We ran r²SCAN+rVV10 on H2O adsorbed on a full inhibitor layer of methanethiol (bound by MeSH + OH* → CH3S* + H2O; 3.3 per nm²) on amorphous HfO2 with 6.7×10¹⁴ OH/cm² (1.19 nm² periodic slab model) (remark: one patch of a glass that a learned potential made) and found that its shortest distance from the molecule's O to the surface's Hf is 2.31 Å, its shortest distance from the molecule's H to the surface's S is 2.11 Å, its elongation of the molecule's most stretched O-H bond on adsorption is 4 % and its net Bader charge of the adsorbed molecule is -0.04 e.